formula; symmetry; system; theory; remark; result; experiment
α-SnO; P4/nmm; sheet, 1 layer; LDA; -; ΔEf -1.3 eV/atom; -
Mn; Fm-3m; (001) surface, 14.0 Å film; PBEsol; doubtful; electron work function 4.4 eV; Mn (I-43m): work function 3.8 eV (photoelectric)